Computed values

| Formula | Space group | Method | Alloy formation enthalpy from the C2/m parent compounds CsVCl6 and CsTaCl6 [meV/atom] |
|---|---|---|---|
| Cs2TaVCl12 | P2/m, #10 | DFT-HSE06 | 0.744 |